Simulation summary

| formula | space group | method | result |
|---|---|---|---|
| Cs2PaS3 | No. 63 | HSE06 | sizes of the largest moments within atomic spheres (Pa) 0.76 μB |
| ordered Hf0.5Ti0.5Cl3 | No. 163 | HSE06 | sizes of the largest moments within atomic spheres (Ti) 1.52 μB |
| CdNi2TeO6 | R3 | HSE06 | sizes of the largest moments within atomic spheres (Ni) 1.71 μB |
| Mn(CO3)2 | R-3 | HSE06 | sizes of the largest moments within atomic spheres (Mn) 2.71 μB |
| O1-CoO2 | P-3m1 | HSE06 | sizes of the largest moments within atomic spheres (Co) 1.03 μB |
| NaUICl4 | No. 12 | HSE06 | sizes of the largest moments within atomic spheres (U) 1.86 μB |
| C6H14Cl5MoN2O2 | P-1 | HSE06 | sizes of the largest moments within atomic spheres (Mo) 0.40 μB |
| Ti3TeSe6 | No. 164 | HSE06 | sizes of the largest moments within atomic spheres (Te) 0.13 μB |
| AgCrF6 | No. 2 | HSE06 | sizes of the largest moments within atomic spheres (Cr) 1.60 μB; sizes of the largest moments within atomic spheres (Ag) 0.65 μB |
| Li3MnFe2(BO3)3 | No. 1 | HSE06 | sizes of the largest moments within atomic spheres (Mn) 4.12 μB; sizes of the largest moments within atomic spheres (Fe) 3.39 μB |
| BaMgCrF7 | No. 14 | HSE06 | sizes of the largest moments within atomic spheres (Cr) 2.40 μB |
| MnFeSi2O6 | No. 15 | HSE06 | sizes of the largest moments within atomic spheres (Mn) 4.24 μB; sizes of the largest moments within atomic spheres (Fe) 3.33 μB |